Within LAK on r2SCAN geometries, an O atom (bonded to 4 In; 3.63 Å from the defect) at interstitial H (charge +1; as a hydroxyl; nearest metals In at 2.7 Å, Zn at 2.7 Å, Zn at 2.8 Å, In at 2.8 Å and In at 2.9 Å) in amorphous In-Ga-Zn-O (In:Ga:Zn = 4:1:1) (remark: such values missed their lab check; a learned potential made the glass) is found to have a C_Q(¹⁷O) of 1.46 MHz.